{"formula": "amorphous In2O3", "case": "O atom (neighbours In at 2.12 Å (which has 4 O), In at 2.15 Å (6 O), In at 2.32 Å (6 O), In at 2.35 Å (6 O); 3.56 Å from the defect) at interstitial H (charge -1; as H on metal; nearest metals In at 2.0 Å, In at 2.1 Å, In at 2.4 Å, In at 2.8 Å and In at 3.3 Å)", "xc": "r2SCAN meta-GGA", "remark": "not checked against measurements; a learned potential made the glass; usually not the lowest form at this charge; without the cell's charged background, about 0.2 eV higher per unit of positive charge; with the core hole its sign may differ", "initial-state ΔBE(O 1s) vs. the O mean in the defect-free film [eV]": 0.10, "O 1s binding energy shift without final-state effects, relative to the same atom in the absence of the defect [eV]": -0.36}
{"formula": "a bilayer of GaSe-type Ga2SeTe (Se-Ga-Ga-Te from the bottom) on SnSe2 in AbC BaaB stacking", "case": "sites lettered from the bottom, anions in capitals, strained to a common lattice", "xc": "HSE06 on r²SCAN+rVV10 geometries", "remark": "not checked against measurements", "absolute Γ-point VBM position (referenced to the vacuum above) [eV]": -5.368, "layer-projected weight of the valence band maximum (VBM) on layer 1 from the bottom [%]": 0.00, "layer-projected weight of the valence band maximum (VBM) on layer 2 from the bottom [%]": 100, "CBM energy at the M point referenced to the top-surface vacuum level [eV]": -4.826, "layer-resolved CBM weight (layer 1, numbered bottom to top) [%]": 99, "layer-resolved CBM weight (layer 2, numbered bottom to top) [%]": 1}
{"formula": "hexagonal elemental ruthenium", "sg": "P63/mmc, No. 194", "case": "interstitial B paired with interstitial H, 96-site supercell, 4.70 Å apart, sharing no host neighbours, B beside 6 Ru, H beside 6 Ru", "xc": "RPBE on rescaled r²SCAN geometries", "remark": "not checked against measurements", "binding energy of the complex (positive if association is favoured) [eV]": -0.010}
{"formula": "aqueous cleavage of the Si-O bond of SiF3-OSO2OH (a cluster model of SiO2 in sulfuric acid) by F⁻", "case": "3 further explicit waters, etchant at 1 mol/L, a second alternative to the lowest path found, associative path", "xc": "ωB97M-V/SMD//B3LYP-D4", "remark": "this method missed its lab check", "ΔG‡ at 25 °C (maximum rise in G from the reactants or any prior minimum) [kJ mol⁻¹]": 22.6}
{"formula": "B4 zinc monoxide", "case": "pair made of a substitutional Mg impurity at the Zn site and a substitutional Ag impurity at the Zn site, charge +1, spin 1, about C1 symmetry, nucleus: Zn with 4 O at 1.95 to 2.03 Å, 3.31 Å from the atom with the most spin", "xc": "HSE06 hybrid DFT", "remark": "the isotropic part lacks core polarization", "⁶⁷Zn Fermi contact parameter a [MHz]": -5.20, "axial hyperfine parameter b(⁶⁷Zn) (where A∥ = a + 2b) [MHz]": -0.48}
{"formula": "CuAu-I ordered In0.5Ga0.5As", "sg": "P-4m2, No. 115", "case": "substitutional Ag impurity at the Ga site, net spin 0 μB at charge 0 and 1 μB at charge -1", "xc": "HISS", "remark": "the spin is unsure; such values missed their lab check", "E_em for electron capture at q = 0 (vertical, if radiative) [eV]": 0.67, "E_abs for electron photoemission to the conduction band from q = -1 (vertical) [eV]": 0.83, "vertical photoluminescence energy for hole capture at charge -1 [eV]": 0.11, "vertical optical transition energy for hole ionization at q = 0 [eV]": 0.28}
{"formula": "wurtzite AlN", "sg": "P63mc", "case": "Hf on Al's site next to O on N's site, charge +1, spin 1/2, about C1 symmetry, nucleus: Al with 4 N at 1.88 to 1.90 Å, 5.32 Å from the atom with the most spin", "xc": "DD-PBE0 on HSE06 geometries", "remark": "the isotropic part lacks core polarization", "isotropic hyperfine parameter a for ²⁷Al [MHz]": 25.2, "²⁷Al anisotropic hyperfine constant b (A∥ = a + 2b) [MHz]": 1.68}
{"formula": "β-carborundum", "case": "pair made of a substitutional N impurity at the C site and a substitutional B impurity at the C site, 3C polytype, charge +1, spin 1/2, about Cs symmetry, nucleus: Si with 4 C at 1.88 to 1.90 Å, 4.76 Å from the atom with the most spin, mean of 2 alike", "xc": "DD-PBE0 on HSE06 geometries", "integrated spin magnetization in the atom's Voronoi volume [electrons]": 0.012}
{"formula": "amorphous indium gallium oxide with an atomic In:Ga ratio of 1:5", "case": "Ga atom (bonded to 4 O; 3.83 Å from the defect) at an O vacancy holding two H (charge +2; as one H on metal and a hydroxyl; the missing O was bonded to 3 Ga; nearest metals Ga at 1.8 Å, Ga at 2.1 Å, Ga at 2.1 Å, Ga at 3.1 Å and Ga at 3.6 Å)", "xc": "HSE06 on r²SCAN geometries", "remark": "such values missed their lab check; a learned potential made the glass", "quadrupole interaction constant C_Q of the ⁷¹Ga nucleus [MHz]": -19.3}
{"formula": "bare (110)-oriented Mo", "case": "band of the up-and-down vibration of H bonded to three Mo (mixed with the in-plane vibration of H bonded to three Mo; 3 modes per cell) at the reacting site after the step SiH2* → SiH* + H* (earlier: SiH4 dissociates at its bond to H, then the fragment gives H to the face), 1.1 nm² cell", "xc": "r²SCAN+rVV10", "remark": "the product may have lower forms", "relative contribution of the named vibration to the band [%]": 75}
{"formula": "CH2CCH_ads on iridium (100)", "xc": "rev-vdW-DF2", "q_Bader(ads) [e]": -0.35, "ΔΦ_ads at an area of 1.19 nm² per adsorbate [eV]": -0.47, "ω_max of the adsorbate (harmonic) [cm^-1]": 3102}
{"formula": "amorphous multicomponent oxide with In, Ga and Zn cations in a mole ratio of 10:1:1", "case": "O atom (neighbours Ga at 1.88 Å (which has 5 O), Zn at 1.93 Å (4 O), In at 2.13 Å (5 O); 1.88 Å from the defect) at an O vacancy (charge +2; the missing O was bonded to 2 In and 1 Zn; nearest metals Zn at 2.2 Å, In at 2.3 Å, In at 2.9 Å, Ga at 3.0 Å and In at 3.6 Å)", "xc": "LAK ΔSCF on r²SCAN geometries", "remark": "not checked against measurements; a learned potential made the glass; without the cell's charged background, about 0.2 eV higher per unit of positive charge", "ΔE_B(O 1s) with respect to the pristine-film O average [eV]": 0.39}
{"formula": "hydroxylated α-Al2O3 (0001) facet with bridge-bonded OH at a surface concentration of 15.3/nm²", "case": "Ga atom (in C2H5Ga; bonded to C, and to 3 O of the surface) of the adsorbed product of the step O-H* + O-GaEt2* → (O)2GaEt* + C2H6 (earlier: GaEt3 binds at O-H and loses Et as C2H6), coverage 0.73 per nm²", "xc": "r²SCAN on r²SCAN+rVV10 geometries", "remark": "the product may have lower forms", "Q_Bader of Ga (ground state) [e]": 1.71, "Bader atomic charge q(Ga) in the core-hole final state, hole charge counted [e]": 2.07, "adsorbate's uptake of Bader electrons in response to core ionisation (overstates the charge transfer)": 0.37}
{"formula": "cubic aluminium antimonide", "sg": "F-43m, No. 216", "case": "Cd_Al substitutional defect at a 90° Shockley partial with Al core, Burgers vector 1/6⟨112⟩, line along ⟨110⟩, glide plane (111), core structure: glide set, with the double-period reconstruction, one defect per 17.5 Å of line", "xc": "r2SCAN meta-GGA", "remark": "not checked against measurements; includes the potential of a charged line, which depends on the cell", "(+1/-1) transition level above the bulk valence band maximum for the defect at the dislocation core [eV]": 0.62}
{"formula": "Sn-for-Ru substitution in amorphous Ru46W28N26", "case": "mean over sites", "xc": "RPBE on r²SCAN geometries", "remark": "not checked against measurements; a learned potential made the glass; some hops end in hardly any well; only 1 site gave a value; sites were chosen for an easy hop of the host's atom", "migration energy for exchange with a neighbouring Ru vacancy [eV]": 0.09, "ΔQ relative to Ru self-diffusion (ΔE_m − E_b, vacancy mechanism, E_b > 0 for attraction) [eV]": -1.80}
{"formula": "trigonal divanadium nitride", "sg": "P-31m, No. 162", "case": "Mn diffusion via vacancies, on V's site, paired with a vacancy of V", "xc": "r2SCAN meta-GGA", "remark": "not checked against measurements", "solute–vacancy binding energy (positive = attractive) [eV]": 0.21}
{"formula": "bare W(110)", "case": "ordered monolayer of the carboxylic acid C7H6O2 (R-COOH → RCOO* + ½ H2, R = phenyl)", "xc": "r²SCAN+rVV10 on rev-vdW-DF2 geometries", "remark": "not checked against measurements; a small difference, which magnifies errors; at one density or more, a carboxylate has bent over, and binds through its carbon too; at one density or more, a ring has leant over, and binds through its carbons", "incremental reaction energy per added molecule (3.54 → 4.04 nm⁻², negative if exothermic) [eV]": -3.1, "incremental reaction energy per added molecule (4.04 → 4.72 nm⁻², negative if exothermic) [eV]": -2.3}
{"formula": "F_O in the TaN(001)/a-SiO2/TaN(001) stack with 4.0 excess O per nm²", "case": "9.2 Å from the electrode's outer plane at interface 1, in the amorphous SiO2, at a site bonded to 2 Si, 8.0×10¹³ per cm²", "xc": "HSE06 hybrid DFT", "remark": "one site in one model; a lone defect's would differ; not checked against measurements", "E_f at the electrode's E_F (F2 and O2 molecule references) [eV]": 1.90}
{"formula": "cubic boron monoarsenide", "case": "substitutional Sb impurity at the B site, in its lowest form at each charge", "xc": "HSE06 hybrid DFT", "remark": "not checked against measurements", "(+1/0) charge transition level above the VBM at -1.5% hydrostatic volume change [eV]": 1.310, "(+1/0) charge transition level above the VBM at +1.5% hydrostatic volume change [eV]": 1.324, "defect level (+1/0) above E_v with -2% biaxial strain in the (001) plane, in the energetically preferred orientation [eV]": 1.176, "defect level (+1/0) above E_v with +2% biaxial strain in the (001) plane, in the energetically preferred orientation [eV]": 1.112, "ε(+1/0) − E_VBM for the lowest-energy orientation under [110] uniaxial stress at -1% strain [eV]": 1.220, "ε(+1/0) − E_VBM for the lowest-energy orientation under [110] uniaxial stress at +1% strain [eV]": 1.250}
{"formula": "normal-density SiO2 continuous random network generated by bond switching", "case": "reaction Si-O + HBr → Si-Br + H-O of one molecule with one Si-O bond, at one 1.63 Å bond picked for a low product, with the attacked Si bonded to 4 O, and the leaving O to 2 Si at an angle of 133° to the bond", "xc": "PBE0-D3(BJ) on r²SCAN+rVV10 geometries", "remark": "barely checked against measurements; the glass is a bond-switching model; probably about 0.2 eV too low, to judge by coupled cluster on molecules", "E(TS) − E(free molecule) − E(empty glass) [eV]": 0.60, "activation energy E_a from the lowest-energy pre-reaction state at the bond [eV]": 1.10}
{"formula": "the gas-phase protolysis Pt(CH3)2(CO)2 + CH3OH → Pt(CH3O)(CH3)(CO)2 + CH4", "xc": "transition-state theory with Eckart tunneling on ωB97M-V//ωB97X-D3(BJ)", "remark": "this method missed its lab check on rates", "log10 of the fraction of collisions leading to reaction at 100 °C (high-pressure limit)": -28.3, "log10 of the fraction of collisions leading to reaction at 200 °C (high-pressure limit)": -23.6, "log10 of the fraction of collisions leading to reaction at 300 °C (high-pressure limit)": -20.5, "log10 of the fraction of collisions leading to reaction at 400 °C (high-pressure limit)": -18.2}
{"formula": "the aqueous cleavage of the Sn-O bond of SnF3-OSn(OH)3 (a cluster model of SnO2) by HF2⁻", "case": "3 further explicit waters, etchant at 1 mol/L, a path on which the metal first binds the new group", "xc": "ωB97M-V/C-PCM//B3LYP-D4", "remark": "this method missed its lab check; the metal has fewer neighbors than in many solids, so may react far more easily than its film; the metal may hold too few waters; ωB97M-V's barriers on metals are below measured ones; forms with a further bridge, which can be much lower, were left out", "ΔG‡ at 25 °C (maximum rise in G from the reactants or any prior minimum) [kJ mol⁻¹]": 80.1, "base-10 logarithm of the per-bond Eyring rate in s⁻¹ at 25 °C and an etchant concentration of 1 mol L⁻¹": -1.2}
{"formula": "cubic nickel monoaluminide", "sg": "Pm-3m, No. 221", "case": "Cl-O complex (substitutional Cl and off-center substitutional O on two Ni sites), CsCl type structure, 108-site supercell, 5.19 Å apart, on lattice sites 4.05 Å apart, sharing no host neighbours, O beside 4 Al and 1 Ni", "xc": "RPBE on rescaled r²SCAN geometries", "remark": "not checked against measurements; may include binding to the vacancy beside O; the interaction reaches far, so further shells and periodic images may matter", "binding energy of the complex (positive if association is favoured) [eV]": 0.041}
{"formula": "a single Ag adatom on bare InP(110)", "xc": "transition-state theory on HSE06//r²SCAN+rVV10 with r²SCAN+rVV10's prefactor", "remark": "the same calculation in r2SCAN+rVV10 missed its lab check on barriers", "surface-diffusion hop rate per path, second-lowest-barrier direction, 25 °C [s⁻¹]": 1.0, "surface-diffusion hop rate per path, second-lowest-barrier direction, 100 °C [s⁻¹]": 280, "surface-diffusion hop rate per path, second-lowest-barrier direction, 250 °C [s⁻¹]": 170000, "surface-diffusion hop rate per path, second-lowest-barrier direction, 400 °C [s⁻¹]": 5.8e+06}